Computed values

## Ta-W-Nb compound Ta₂WNb₂ (I4mm)
r2SCAN meta-GGA results
mean atomic volume: 18 Å³/atom

## magnesium mercury germanide Mg₂HgGe (Fm3̄m)
DFT-LDA results
longitudinal sound velocity vl (polycrystalline): 4.003 km/s
transverse elastic wave velocity in the polycrystal: 2.249 km/s
elastic Debye temperature θD: 279.0 K

## CuSiSO₂ (Pmc2₁), under 1 GPa pressure
r2SCAN+rVV10 results
density of states N(E) averaged over approximately EF ± 0.2 eV: 0.297 states/eV per atom
spin polarization near the Fermi level: -72.86 %

## cinnabar (HgS) (P3₂21), (0001) plane strained biaxially by +3%
r2SCAN+D3(BJ) results
c: 9.378 Å
ρ_calc: 7.683 g/cc
average nearest-neighbor distance ⟨dNN⟩: 2.380 Å
minimum distance from S to its nearest neighbors: 2.380 Å
maximum first-shell S–neighbour separation r_max: 2.380 Å
lattice strain perpendicular to the (0001) planes: -1.858 %
measured: unstrained HgS (cinnabar, P3121): a = 4.146, c = 9.497 Å, density = 8.18 g/cm³ (typical value for natural mineral)